Calculated properties

r²SCAN-D4//rev-vdW-DF2 gives gaseous ZnC10H20N2S4 in the saturated vapor over solid Zn2(S2CNEt2)4 (molecular crystal in the P21/c structure, primitive cell of 2 formula units) (remark: the same calculation in rev-vdW-DF2 missed its lab check on differences between like compounds; melting and decomposition are ignored; this method overstates metal-organics' vapor pressures, on average over tenfold) a mole fraction x at the 1 Torr vapor-pressure temperature of 1.

DFT (r2SCAN) predicts that a silicon vacancy defect adjacent to a fluorine-for-carbon substitution (Vac_Si–F_C) in 4H-carborundum (h site of Si, k site of C, net magnetization 2 μB in the +1 charge state and 1 μB in the 0 charge state, 0 charge state in a metastable structure) (remark: the carrier changes its orbital on the way; such barriers missed their lab check, and real ones can be far lower) has a Marcus barrier for electron capture in charge state +1 of 0.65 eV, a classical hole capture barrier at charge 0 from the configuration coordinate diagram of 1.02 eV and a non-radiative hole-capture barrier by Marcus theory, starting from charge state 0 of 0.91 eV.

transition-state theory on rev-vdW-DF2//r²SCAN+rVV10 gives the reaction Mo(NtBu)2(NMe2)2 → Mo(NtBu)2(NMe2)* + NMe2* (Mo(NtBu)2(NMe2)2 = bis(tert-butylimido)bis(dimethylamido)molybdenum) on clean (0001) surface of ruthenium (in-plane cell area 1.57 nm², pressure of the gas 10 Pa) (remark: this method missed its lab check on sticking probabilities; a higher saddle may lie on the way; the saddle covers only part of the step; the saddle may be that of another motion) a log10(net TOF / s⁻¹) at 150 °C, without competing reactions of 4.2, a log10(net TOF / s⁻¹) at 250 °C, without competing reactions of 4.1, a log10(net TOF / s⁻¹) at 350 °C, without competing reactions of 4.1 and a log10(net TOF / s⁻¹) at 450 °C, without competing reactions of 4.0.

hybrid DFT (HSE06) gives substitutional F at the O site in a-InGaZnO with In:Ga:Zn = 1:3:6 (in place of an O atom that had two Ga neighbors at 1.82 and 1.83 Å and one Zn neighbor at 1.98 Å) (remark: a learned potential made the glass; not checked against measurements; one site in one model) an energy change on filling the oxygen vacancy from ½F2 (charge 0 before and +1 after, Fermi level at the conduction band edge, negative if favourable) of -3.56 eV and an energy change on filling the oxygen vacancy from ½F2 (charge +2 before and +1 after, Fermi level at the conduction band edge, negative if favourable) of -4.96 eV.

ωB97M-V/C-PCM//B3LYP-D4 predicts that the HF-promoted aqueous-phase hydrolysis of the Si-O linkage in the Si(OH)2F-OSi(OH)3 cluster representing SiO2 (3 extra explicit H2O, [etchant] = 1 M, associative pathway) (remark: this method missed its lab check; in ωB97M-V/SMD it lies below a neighboring minimum, so is no barrier from that side) has a G_rel of the 1st TS (forming Si–O bond, 25 °C, zero at separated reactants) of 43.8 kJ mol⁻¹.

HSE06 ΔSCF on r²SCAN+rVV10 geometries predicts that a C atom (bonded to H and 2 N; C-N 1.31 to 1.37 Å) of intact adsorbed 1,2,4-triazole on dried amorphous SiO2 surface with strained, exposed Si and a free OH density of 1.4 nm⁻² (surface coverage 0.69 nm⁻²) (remark: its lab check passed, but had no case like this; one small patch, and a learned potential made the glass; the surface is metastable, as it has a lower form) has a binding energy E_b of the carbon 1s level with respect to the vacuum level of the surface without adsorbates (calibrated to one measured line) of 293.89 eV.

rev-vdW-DF2 predicts that the band of the Ge-H stretch of GeH bonded to Ge and two Si (one mode per cell) at the reacting site before the step GeH3* → GeH* + H2(g) (at two bonded surface atoms (Ge-GeH3 and Ge-H)) on otherwise H-passivated (110) surface of Si (cell area 1.3 nm²) (remark: not checked against measurements) has an IR intensity per cell from the dynamic dipole normal to the surface of 9.8 km/mol.

DFT (r2SCAN) gives a Ga atom (bonded to 4 O; 2.98 Å from the defect) at an O vacancy holding one H (charge +1; as H on metal; the missing O was bonded to 1 In and 2 Zn; nearest metals Zn at 2.0 Å, In at 2.1 Å, Zn at 2.3 Å, Ga at 2.8 Å and Ga at 3.0 Å) in amorphous form of InGaZnO4 (remark: not checked against measurements; a learned potential made the glass; without the cell's charged background, about 0.2 eV higher per unit of positive charge; with the core hole its sign may differ) a ΔE_B(Ga 1s, initial state) with respect to the pristine-film Ga average of 0.21 eV and a ΔE_B(Ga 1s, initial state) with respect to the same site in the defect-free cell of 0.07 eV.